In-Ga-Zn oxide (amorphous, 1:3:6 metal atomic ratio), Ga atom (bonded to 4 O; 3.39 Å from the defect) at an O vacancy holding one H (charge -1; as H on metal; the missing O was bonded to 1 Ga and 3 Zn; nearest metals Zn at 1.9 Å, Zn at 2.0 Å, Ga at 2.1 Å, Zn at 2.7 Å and Ga at 2.8 Å) | r2SCAN (remark: such values missed their lab check; a learned potential made the glass; metals trap two of the electrons, and in HSE06 such forms are almost never as stable as charge +1) | ⁷¹Ga QCC (C_Q): 5.8 MHz | asymmetry parameter η of the electric field gradient tensor: 0.48
polar orthorhombic (Pca21) Hf0.5Zr0.5O2 with Sr on 3.12% of the cation sites and Ta on 6.25% of the cation sites, stress-free, one quasi-random Zr15Hf14Ta2SrO64 cell, single domain, axis 1 the long one and 3 along the polarization as counted from fluorite | LDA (remark: not checked against measurements) | elastic tensor component C11: 401 GPa | elastic tensor component C22: 393 GPa | elastic tensor component C33: 371 GPa | elastic tensor component C23: 134 GPa | elastic tensor component C13: 129 GPa | elastic tensor component C12: 166 GPa
A-lanthana, substitutional Si on the La site next to substitutional Sr on the La site (Si_La–Sr_La), C1 geometry, q = -2 | PBEsol at r2SCAN's lattice (remark: the structure may be metastable in r2SCAN) | interatomic distance d_Si–O from the defect Si, averaged over 2 adjacent O atoms: 1.733 Å
α-Al2O3 (R-3c), S on O's site, charge +4, S relaxed off the site, like an interstitial beside a vacancy, no free-carrier scattering, 1e20 defects/cm³ | PBEsol (partly with r2SCAN force constants) + T-matrix and Boltzmann transport (remark: the same calculation in r2SCAN missed its lab check on dopants that give free carriers; the defect's scattering is probably a little low) | average phonon-defect scattering rate at 2 THz due to force-constant changes only: 4.8 ns⁻¹ | average phonon-defect scattering rate at 3 THz due to force-constant changes only: 29 ns⁻¹ | average phonon-defect scattering rate at 4 THz due to force-constant changes only: 210 ns⁻¹ | average phonon-defect scattering rate at 6 THz due to force-constant changes only: 300 ns⁻¹ | average phonon-defect scattering rate at 8 THz due to force-constant changes only: 300 ns⁻¹ | average phonon-defect scattering rate at 12 THz due to force-constant changes only: 290 ns⁻¹
clean InAs(110), surface In atom (bonded to 3 As, and to Cl of the adsorbate; 0.3 Å below the adsorbate-free surface's top heavy atom) beside the adsorbed product of the step MoO2Cl2 → MoO2Cl* + Cl*, surface coverage 0.64 nm⁻² | HSE06 ΔSCF on r2SCAN+rVV10 geometries (remark: its lab check passed, but had no case like this; the product may have lower forms) | In 3d5/2 relative binding energy (substrate line set to zero): 0.21 eV
titanium disilicide (TiSi2) (Fddd), unsupported (010) film with a thickness of 0.62 nm, made, a < b < c, 9 atomic layers thick, both surfaces Si-terminated and cut 0.72 Å above the next Ti layer, ordered F adlayer of 4.9 atoms/nm² on the top surface | r2SCAN | separation of atomic planes 1 and 2 from the top after relaxation: 0.433 Å | separation of atomic planes 2 and 3 from the top after relaxation: 1.033 Å | separation of atomic planes 3 and 4 from the top after relaxation: 0.398 Å
CuCl2 (bulk) (C2/m), etch reaction CuCl2(s) + 2 NH3(g) → Cu(NH2)2(g) + 2 HCl(g) | HSE06-D3(BJ)//r2SCAN+rVV10 (remark: only r2SCAN+rVV10 has a lab check's verdict) | ΔE_overall per atom removed: 3.72 eV
an O vacancy near the interface of nitrided SiO2 on Si(110), 3.4 Å into the amorphous SiO2 from interface 1, at a site bonded to 2 Si | HSE06 (remark: one site in one model; this method missed its lab check) | isotropic HFCC (29Si) of the atom with the largest spin population, charge state +1: -1136.2 MHz
CoAl (Pm-3m), under a constant hydrostatic pressure of 4 GPa, in tension along [100], other stresses relaxed, stress and strain counted from the hydrostatic state | PBEsol (remark: past the first instability in r2SCAN) | true stress at 27.5% elongation: 24.5 GPa | true stress at 30% elongation: 26.9 GPa | true stress at 32.5% elongation: 29.7 GPa | true stress at 35% elongation: 32.6 GPa | true stress at 37.5% elongation: 35.5 GPa | true stress at 40% elongation: 38.3 GPa
Si dangling bond (Ge, O, Si back bonds) near the interface in HfO2/SiO2/Si0.5Ge0.5(001) strained to match Si, 0.4 Å into the Si0.5Ge0.5 from interface 4, the lower (001) face of Si0.5Ge0.5 against SiO2, total charge 0, reaction: Si• + H2O → Si-OH + H | HSE06 (remark: one path at one site in one model; the released atom ends up bonded, not free; not checked against measurements) | energy of the transition state with respect to the neutral dangling bond plus free H2O: 0.27 eV | final-state energy relative to the isolated neutral dangling bond and gas-phase H2O: -1.33 eV
beta-gallium(III) oxide (C2/m), substitutional Li on the Ga site next to substitutional Si on the Ga site (Li_Ga–Si_Ga), charge -1, at a 4-fold site of Ga and a 6-fold site of Ga, C1 symmetry, atom: the defect's Si, with 4 O as neighbours | r2SCAN | on-site force constant along the stiffest axis (all other atoms fixed): 50.1 eV/Å² | middle eigenvalue of the on-site force-constant matrix with all other atoms held fixed: 39.7 eV/Å² | on-site force constant along the softest direction (all other atoms fixed): 36.5 eV/Å²
Si(100)-(2×1), with one NH2 and one H on each dimer, and every NH2 on the same side of the row, etch step (*Si)2(*SiH)Si(NH2) + HBr(g) → (*Si)(*SiH)SiBr(NH2) + *SiH (HBr breaking the Si-Si back bond), 1.18 nm² cell | rev-vdW-DF2//r2SCAN+rVV10 (remark: not checked against measurements; a proton is already shared or passed in the adsorbed state) | E_ads = E(surface + reactant) − E(surface) − E(reactant): -1.06 eV
zincblende gallium(III) arsenide (F-43m), substitutional Si on the As site next to substitutional Zn on the Ga site (Si_As–Zn_Ga), charge -1, spin 1/2, about C3v symmetry, nucleus: Ga with 4 As at 2.45 to 2.46 Å, 6.14 Å from the atom with the most spin, mean of 3 alike | PBEsol on HSE06 geometries (remark: the isotropic part lacks core polarization) | gallium-69 contact hyperfine constant: 8.68 MHz | Ga-69 dipolar hyperfine constant A_dip (A∥ = A_iso + 2A_dip): 2.18 MHz
hydrogen-passivated (2×1) reconstruction of the germanium (001) surface, outside the reaction site, reaction GeCl4(g) → GeCl3* + Cl* (dissociative adsorption; GeCl3 goes to the Sn atom and Cl to the Ge atom) at neighbouring atoms of two dimers in one row (bare Ge and bare Sn), 2.56 nm² surface cell | transition-state theory on r2SCAN+rVV10 (remark: this method missed its lab check on barriers; a lower path may exist) | common logarithm of the barrier-crossing frequency per free site, in s⁻¹, from the gas at 1 Torr and 300 °C: 2.1 | common logarithm of the barrier-crossing frequency per free site, in s⁻¹, from the gas at 1 Torr and 400 °C: 2.0 | common logarithm of the barrier-crossing frequency per free site, in s⁻¹, from the gas at 1 Torr and 500 °C: 2.0 | log10 of the rate constant in s⁻¹ from the adsorbed state at 300 °C: 9.5 | log10 of the rate constant in s⁻¹ from the adsorbed state at 400 °C: 9.9 | log10 of the rate constant in s⁻¹ from the adsorbed state at 500 °C: 10.2
HO2⁻-mediated Si–H bond oxidation of the Si model cluster Si(SiH3)3–H in water, microsolvated with 1 extra H2O, 1 mol·L⁻¹ etchant, oxidation in several steps | ωB97M-V/SMD//B3LYP-D4 (remark: this method missed its lab check; probably too high, as this functional overestimates saddles with a long O-O bond; with so few waters the separated reactants lie too high, so the etchant seems too reactive) | Gibbs free energy change from the free reactants to the second transition state (H–O bond forms as the Si–H and O–O bonds break) at 25 °C: 85.7 kJ mol⁻¹
gas-phase ion-pair formation e⁻ + Cu(thd)2 → Cu(thd)⁺ + thd⁻ + e⁻, thd: 2,2,6,6-tetramethyl-3,5-heptanedionato | B2GP-PLYP-D3(BJ)//ωB97X-D3(BJ) (remark: not checked against measurements) | 0 K thermochemical limit for the reaction: 8.13 eV
the aqueous cleavage of the Si-O bond of SiF-O at a corner of the prism Si6O9, on the edge between its two triangles, whose other corners bear H (a cluster model of SiO2) by HF2⁻, 3 further explicit waters, etchant at 1 mol/L, associative path | LC-ωPBE-D3(BJ)/SMD//B3LYP-D4 (remark: this method missed its lab check) | G_rel of the reactant complex (RC) at 25 °C, with the infinitely separated reactants set to zero: 33.8 kJ mol⁻¹ | free energy of the Si–F bond-forming transition state TS1 relative to the isolated reactants at 25 °C: 44.1 kJ mol⁻¹ | free-energy difference at 25 °C (first intermediate, an adduct, minus separated reactants): 15.1 kJ mol⁻¹ | free energy of the Si–F bond-forming/H-transfer transition state TS2 at 25 °C relative to the reactants at infinite separation: 28.1 kJ mol⁻¹ | G(INT2, adduct) − G(separated reactants) at 25 °C: 21.5 kJ mol⁻¹ | free energy of adduct intermediate IM3 with respect to the isolated reactants at 25 °C: 8.3 kJ mol⁻¹
self-trapped holes (a peroxide at charge +2) in amorphous Ga-Zn oxide (Ga:Zn = 1:5), within a few Å of an O site at EV, original bond distances 1.89 Å (Ga–O) and 2.02/2.08/2.16 Å (Zn–O) | HISS (remark: a learned potential made the glass; not checked against measurements, and a related check on crystals missed; a single hole may be bound too weakly; one site in one model; includes a lasting rearrangement of the glass; a lower form of another sort isn't counted) | effective two-electron correlation energy (U_eff): -1.92 eV
a-InGaO (In:Ga = 1:2), Ga atom (neighbours O at 1.90, 1.98, 1.99, 2.00 and 2.00 Å; nearest metal Ga at 3.22 Å), quenched, defect-free, sample ID 3 | r2SCAN ΔSCF (remark: not checked against measurements; a learned potential made the glass) | ΔEB(Ga 2p) with respect to the pristine-film Ga average: 0.31 eV
clean m-HfO2(-111), surface O atom (bonded to 3 Hf, and to Zr of the adsorbate; 0.9 Å below the adsorbate-free surface's top heavy atom) beside the adsorbed product of the step ZrCl4 → ZrCl3* + Cl*, surface coverage 0.76 nm⁻² | r2SCAN on r2SCAN+rVV10 geometries (remark: the product may have lower forms) | ground-state partial charge on O from Bader analysis: -1.37 e | q_Bader(O) with the core hole (hole charge included): -0.84 e
β-Si3N4(0001) with NH2 and NH coverages of 6.0 and 6.0 nm⁻², etch step (*N)SiF3 + PF3(g) → *N(PF2) + SiF4(g) (PF3 breaking the last Si-N back bond; once the site has reacted with 2 HF), 1.50 nm² surface cell | transition-state theory on HSE06-D3(BJ)//r2SCAN+rVV10 (remark: r2SCAN+rVV10 missed its lab check on barriers) | log10 of the elementary-step rate per free surface site in s⁻¹ from the gas at p = 1 Torr and T = 25 °C: -28.5 | log10 of the elementary-step rate per free surface site in s⁻¹ from the gas at p = 1 Torr and T = 250 °C: -16.1 | log10 of the elementary-step rate per free surface site in s⁻¹ from the gas at p = 1 Torr and T = 600 °C: -9.2 | log10 of the rate constant in s⁻¹ for reaction from the adsorbed state at 25 °C: -22.6 | log10 of the rate constant in s⁻¹ for reaction from the adsorbed state at 250 °C: -8.2 | log10 of the rate constant in s⁻¹ for reaction from the adsorbed state at 600 °C: -0.5
wurtzite GaN (P63mc), Pb on Ga's site, charge 0, spin 1/2, about C3v symmetry, nucleus: N with 3 Ga at 1.92 Å and 1 Pb at 2.25 Å, with the most spin | r2SCAN on HSE06 geometries | e²Qq/h (¹⁴N): -0.06 MHz | Voronoi atomic spin population ρ: 0.187 electrons
V_N + 2H defect close to the Al2O3/GaN(0001) interface, 0.9 Å deep in GaN, interface 2, N-face (000-1) GaN/Al2O3 | HSE06 (remark: one site in one model; not checked against measurements) | ΔE_rxn for passivation at EF = (EC + EV)/2 of GaN (molecular H2 reservoir, negative = exothermic): -0.55 eV
glassy Al2SiO5, reaction Al-O + NH3 → Al-NH2 + H-O of one molecule with one Al-O bond, reaction product at one 1.7 Å bond chosen for a low-energy saddle point, where the attacked Al had 4 O neighbours and the leaving O had 2 Al, its other bond lying at 126° to this one | r2SCAN+rVV10 (remark: a learned potential made the glass; other bonds change too; the attacked bond doesn't fully break) | Bader charge on the attacked Al atom: 2.51 e | net Bader charge on the departing O: -1.52 e | net atomic charge of the molecule's N from Bader analysis: -1.63 e | atoms-in-molecules (AIM) net charge of the transferred hydrogen: 0.66 e
a-InGaO (In:Ga = 3:1), O atom (bonded to 4 In; 3.29 Å from the defect) at an O vacancy (charge 0; the missing O was bonded to 4 In; nearest metals In at 1.5 Å, In at 2.2 Å, In at 2.2 Å, In at 2.5 Å and In at 3.7 Å) | r2SCAN (remark: not checked against measurements; a learned potential made the glass; with the core hole its sign may differ) | initial-state ΔBE(O 1s) vs. the O mean in the defect-free film: 0.50 eV | defect-induced initial-state shift in the O 1s binding energy of the same atom: 0.05 eV
cubic yttria, substitutional F on the O site next to substitutional N on the O site (F_O–N_O), charge -1, spin 1/2, about C1 symmetry, nucleus: Y with 5 O at 2.22 to 2.35 Å and 1 F at 2.43 Å, 4.02 Å from the atom with the most spin | PBEsol on HSE06 geometries (remark: hardly checked against measurements for such a metal; this charge is never the stable one; the orbital term is left out, and may be large; the isotropic part lacks core polarization) | isotropic hyperfine constant a of yttrium-89: -33.6 MHz | anisotropic ⁸⁹Y hyperfine parameter b (A∥ = a + 2b): -3.01 MHz
AlN(10-10) with all Al on-top sites singly occupied by NH2 and all N on-top sites by H, band of the N-H stretch of NH bonded to three Al (one mode per cell) at the reacting site after the step N-H* + N-Hf(NH2)3* → (N)2Hf(NH2)2* + NH3 (earlier: HfCl4 binds at N-H and loses Cl as HCl, then NH3 replaces the grafted group's Cl with NH2, releasing HCl (three times)), cell area 0.9 nm² | PBEsol (remark: the product may have lower forms) | mean bond distance of the stretching bonds: 1.037 Å
gaseous AuMe(NH3), name: ammine(methyl)gold | binary-encounter-Bethe (BEB) theory on G0W0 levels//ωB97X-D3(BJ) (remark: not checked against measurements) | total electron-impact ionization cross section at 10 eV: 0.436 Å² | total electron-impact ionization cross section at 12 eV: 1.71 Å² | total electron-impact ionization cross section at 15 eV: 3.81 Å² | total electron-impact ionization cross section at 20 eV: 6.99 Å² | total electron-impact ionization cross section at 30 eV: 11.2 Å² | total electron-impact ionization cross section at 50 eV: 14.4 Å²
rocksalt magnesia, substitutional B on the Mg site next to substitutional Sc on the Mg site (B_Mg–Sc_Mg), q = +1, S = 1/2, approximate Cs symmetry | r2SCAN on HSE06 geometries | total spin-up minus spin-down population of the B atoms: 0.66 electrons | total spin-up minus spin-down population of the Mg atoms: 0.05 electrons | total spin-up minus spin-down population of the O atoms: 0.29 electrons | total spin-up minus spin-down population of the Sc atoms: 0.00 electrons
hydroxylated wurtzite ZnO(0001), with 5.6 bridging OH per nm², ordered monolayer of the aminosilane C22H49NSi (O-H* + R-SiMe2(NMe2) → O-SiMe2R* + HNMe2, R = octadecyl), 2.77 molecules/nm², 1 per cell | rev-vdW-DF2 (remark: this kind of calculation missed its lab check; the polar slab has an unscreened field; such tilts were far too large) | cant angle of the chains from the surface normal: 59 degrees
bare (111)-oriented copper surface, C atom (in C8H8O2Ru; bonded to H, 2 C and Ru; one of 4 alike) of reacted tricarbonyl(1,3-cyclohexadiene)ruthenium (split into C8H8O2Ru (on Cu) and CO (on Cu)), surface coverage 1.14 nm⁻² | RPBE ΔSCF on r2SCAN+rVV10 geometries (remark: not checked against measurements; other products may be lower) | core-level C 1s binding-energy shift (relative to C bonded to H, 2 C and Ru in gaseous Ru(chd)(CO)3, a mean over 4 such atoms, after adding the adsorbate-free surface's work function): -1.87 eV
gaseous MoCl4Br, name: bromotetrachloromolybdenum | binary-encounter-Bethe (BEB) theory on G0W0 levels//ωB97X-D3(BJ) (remark: not checked against measurements) | maximum of the total ionization cross section σ_ion(E) for electron collisions: 22.8 Å² | electron energy at the ionization cross section maximum: 68 eV